- H interstitial in amorphous In-Sn-Zn-O (In:Sn:Zn = 4:1:1), q = +1, H attached to an O that binds In at 2.19 Å, 2.24 Å and 2.26 Å, with the second-nearest O 2.02 Å from H: DFT-r2SCAN (remark: a learned potential made the glass; this method's wavenumbers just missed their lab check) harmonic O-H stretch wavenumber 3442 cm-1, O-H bond length 0.984 Å, Bader charge of H 0.61 e
- H interstitial in amorphous SnO2, charge state +1, H forms a hydroxyl on an O with two Sn neighbours (2.01, 2.09 Å), nearest other O 1.82 Å from H: DFT-r2SCAN (remark: a learned potential made the glass; this method's wavenumbers just missed their lab check) harmonic O-H stretch wavenumber 3218 cm-1, O-H bond length 0.992 Å, Bader charge of H 0.63 e